With r2SCAN, we obtain for zinc-doped tetragonal Hf₀.₅Zr₀.₅O₂ (space group P42/nmc) with Zn on 3.12% of its cation sites and compensating vacancies on 1.56% of its O sites (lattice-matched to the polar phase's (001) plane under 0% biaxial strain, own minimum-energy orientation, cation disorder from a single Zr₁₆Hf₁₅ZnO₆₃ SQS) (remark: not checked against measurements; the tetragonal cell is distorted, and is tetragonal only on average) a pseudocubic short-axis length of 5.049 Å, a length of the middle pseudocubic axis of 5.091 Å and a length of the longest pseudocubic cell edge of 5.260 Å.

With PBEsol, we obtain for GaAs in F4̄3m, #216 (uniaxial deformation normal to the (110) planes, Poisson effect suppressed) a Cauchy stress at 1.2% tensile strain of 1.56 GPa, a Cauchy stress at 3% tensile strain of 3.67 GPa, a Cauchy stress at 6% tensile strain of 6.71 GPa, a Cauchy stress at 9% tensile strain of 9.15 GPa, a Cauchy stress at 12% tensile strain of 11.0 GPa and a Cauchy stress at 15% tensile strain of 12.4 GPa.

Calculations on SF₆/a-InGaZnO₄ with 6.9 surface OH groups per nm² (molecular adsorption, coverage 0.86 nm⁻²) with HSE06-D3//r2SCAN+rVV10 (remark: not checked against measurements; one small patch, and a learned potential made the glass; the surface is metastable, as it has a lower form) yield a ΔE_ads (negative means binding) of -0.35 eV.

With r2SCAN, we obtain for an O atom (bonded to 2 In and 2 Zn; 2.70 Å from the defect) (the higher in shift of 2 such) at an O vacancy holding one H (charge -1; as H on metal; the missing O was bonded to 3 In and 1 Zn; nearest metals In at 1.7 Å, In at 2.3 Å, In at 2.5 Å, In at 2.5 Å and Zn at 3.5 Å) in amorphous ternary oxide containing indium and zinc in a mole ratio of 1 to 1 (remark: not checked against measurements; a learned potential made the glass; it may ionize in a larger cell; metals trap two of the electrons, and in HSE06 such forms are almost never as stable as charge +1; without the cell's charged background, about 0.2 eV higher per unit of positive charge; with the core hole its sign may differ) an initial-state oxygen 1s core-electron binding energy minus its mean value in the film without defects of 0.02 eV and an O 1s BE shift (initial state only, same atom, defective minus pristine) of -0.08 eV.

Calculations on the gas-phase reaction GaEtCl2 → GaEtCl + Cl with r2SCAN-D4//PBE0-D3(BJ) (remark: not checked against measurements) yield a bond dissociation enthalpy (BDE) at 298 K of 419.5 kJ/mol.

With r2SCAN on r2SCAN+rVV10 geometries, we obtain for an N atom (bonded to 3 C, and to Ru of the surface) of intact adsorbed NMe3 on bare Ru(0001) (coverage 0.99 per nm²) a N Bader charge (ground state) of -1.09 e, a N Bader charge (core-hole state, incl. hole charge) of -1.12 e and a Bader electrons gained by the adsorbate upon core-hole creation (overestimates the charge transfer) of 0.41.

With transition-state theory on rev-vdW-DF2//r2SCAN+rVV10, we obtain for the etch step (*O)3Si(CH3) + HF(g) + HF(g) → (*O)3SiF + CH4(g) + HF(g) (HF replacing CH3, with a second HF as the proton's relay) on amorphous SiO2 with 4.1 Si-CH3 per nm² (at the Si that starts bonded to O at 1.61, O at 1.64, O at 1.66 and C at 1.84 Å, whose 1.84 Å bond breaks, 1.45 nm² cell) (remark: r2SCAN+rVV10 missed its lab check on barriers; a higher saddle may lie on the way; may include the release of crowding strain; one patch of a glass that a learned potential made; one site of one small amorphous model) a base-10 logarithm of the first-order rate constant in s⁻¹ for reaction of the adsorbed reactant at 25 °C of -26.7, a base-10 logarithm of the first-order rate constant in s⁻¹ for reaction of the adsorbed reactant at 250 °C of -10.4 and a base-10 logarithm of the first-order rate constant in s⁻¹ for reaction of the adsorbed reactant at 600 °C of -1.9.

Calculations on gaseous N2F2 (name: difluorodiazene) with r2SCAN-D4//ωB97X-D3(BJ) (remark: this method's mean absolute error is over its lab check's limit) yield a vertical ionization potential of 13.54 eV.